With GGA-PBEsol, we obtain for Pd5Pt (space group Cmmm) a wavenumber of the lowest-lying optical phonon at the Brillouin zone centre (negative if imaginary) of 121.5 1/cm. With rev-vdW-DF2, we obtain for AsSeI (space group P2_1/m) a wavenumber of the lowest-lying optical phonon at the Brillouin zone centre (negative if imaginary) of 62.48 1/cm. With PET-OMAD-S (machine-learned potential), we obtain for CaCu4P2 (space group R-3m) a wavenumber of the lowest-lying optical phonon at the Brillouin zone centre (negative if imaginary) of 91.24 1/cm. With r²SCAN, we obtain for Pd7In (space group I4/mmm) (uniaxial strain ε = +1% along [100]) a wavenumber of the lowest-lying optical phonon at the Brillouin zone centre (negative if imaginary) of 92.51 1/cm. With GGA-PBEsol, we obtain for SiGe9 (space group I-4m2) (uniaxial strain ε = +0.8% along [110]) a wavenumber of the lowest-lying optical phonon at the Brillouin zone centre (negative if imaginary) of 61.11 1/cm. Calculations on Ba2PdAuP2 (space group P-6m2) (at a pressure of 6 GPa) with rev-vdW-DF2 yield a wavenumber of the lowest-lying optical phonon at the Brillouin zone centre (negative if imaginary) of 74.04 1/cm. Calculations on AgGaTe2O8 (space group C2/m) with GGA-PBEsol yield a wavenumber of the lowest-lying optical phonon at the Brillouin zone centre (negative if imaginary) of 48.53 1/cm. With r²SCAN, we obtain for AgZn2AlS4 (space group I-42m) a wavenumber of the lowest-lying optical phonon at the Brillouin zone centre (negative if imaginary) of 58.35 1/cm, an average lattice thermal conductivity at room temperature of 4.619 W/mK, a κph ∥ c at room temperature of 4.158 W/mK and a Tr(κL)/3 at room temperature with zero isotopic mass variance of 4.699 W/mK. Calculations on Ru2PtNi (space group Pmm2) with GGA-PBEsol yield a wavenumber of the lowest-lying optical phonon at the Brillouin zone centre (negative if imaginary) of 115.3 1/cm, an electron-phonon coupling constant λ of 0.358 and an electron mean free path at room temperature of 6.089 nm. Calculations on BaAl2Ge2O8 (space group P-3) with GGA-PBEsol yield a wavenumber of the lowest-lying optical phonon at the Brillouin zone centre (negative if imaginary) of 75.38 1/cm, an orientationally averaged electronic relative permittivity εr,∞ of 2.814, a long-wavelength index of refraction (isotropic average) of 1.677 and a birefringence Δn (ne − no) of 0.007. Calculations on scheelite-type LuVO4 (at a pressure of 10 GPa) with HSE12s yield a wavenumber of the lowest-lying optical phonon at the Brillouin zone centre (negative if imaginary) of 125.5 1/cm. With LDA, we obtain for Sn6S5Se (space group P-3m1) a wavenumber of the lowest-lying optical phonon at the Brillouin zone centre (negative if imaginary) of 18.12 1/cm. With r²SCAN, we obtain for PbCd3Se2Te2 (space group Cm) (lattice fixed to that of PbGe3Se2Te2) a wavenumber of the lowest-lying optical phonon at the Brillouin zone centre (negative if imaginary) of -30.15 1/cm. With HSE06, we obtain for Ir3Ga2Al (space group P4/mmm) a wavenumber of the lowest-lying optical phonon at the Brillouin zone centre (negative if imaginary) of 73.80 1/cm. With PET-OMat-S (machine-learned potential), we obtain for Ni2In (space group Fd-3m) (lattice fixed to that of Cu2In) a wavenumber of the lowest-lying optical phonon at the Brillouin zone centre (negative if imaginary) of 58.49 1/cm. Calculations on PtS2Cl2 (space group C2/m) (uniaxial strain ε = +1.6% along [010]) with HSE06+D3 yield a wavenumber of the lowest-lying optical phonon at the Brillouin zone centre (negative if imaginary) of 100.0 1/cm. Calculations on Mg3N2 (space group P6_3/mmc) (biaxially strained by -0.75% in the (0001) plane) with HSE06 yield a wavenumber of the lowest-lying optical phonon at the Brillouin zone centre (negative if imaginary) of 142.3 1/cm. Calculations on BaAuIn3 (space group I4mm) with HSE06 yield a wavenumber of the lowest-lying optical phonon at the Brillouin zone centre (negative if imaginary) of 47.44 1/cm. With GGA-PBEsol, we obtain for IrPtCuAl (space group F-43m) a wavenumber of the lowest-lying optical phonon at the Brillouin zone centre (negative if imaginary) of 138.4 1/cm, an electron-phonon coupling constant λ of 0.150 and an electron mean free path at room temperature of 22.64 nm. With r²SCAN, we obtain for SrCa3Zn6Ga2 (space group R3m) a wavenumber of the lowest-lying optical phonon at the Brillouin zone centre (negative if imaginary) of 60.09 1/cm. Calculations on half-Heusler ZrNiGe with r²SCAN yield a wavenumber of the lowest-lying optical phonon at the Brillouin zone centre (negative if imaginary) of 214.6 1/cm, an average lattice thermal conductivity at room temperature of 19.67 W/mK and a Tr(κL)/3 at room temperature with zero isotopic mass variance of 23.09 W/mK. With PET-MAD-S 1.6 (machine-learned potential), we obtain for Nb2W3Mo4 (space group P-3m1) (+1% biaxial strain in the (0001) plane) a wavenumber of the lowest-lying optical phonon at the Brillouin zone centre (negative if imaginary) of 99.97 1/cm. Calculations on Sr6ZrO8 (space group Fm-3m) (uniaxial strain ε = +4.5% along [111]) with GGA-PBEsol yield a wavenumber of the lowest-lying optical phonon at the Brillouin zone centre (negative if imaginary) of 55.51 1/cm, an orientationally averaged electronic relative permittivity εr,∞ of 3.684, a long-wavelength index of refraction (isotropic average) of 1.919 and a birefringence Δn (ne − no) of 0.023. With GGA-PBEsol, we obtain for MgZn3O4 (space group P-4m2) (biaxially strained by +3% in the (001) plane) a wavenumber of the lowest-lying optical phonon at the Brillouin zone centre (negative if imaginary) of 110.8 1/cm, an average lattice thermal conductivity at room temperature of 28.04 W/mK, a κL (⊥ c, 300 K) of 30.75 W/mK, a κph ∥ c at room temperature of 22.60 W/mK and a Tr(κL)/3 at room temperature with zero isotopic mass variance of 30.02 W/mK.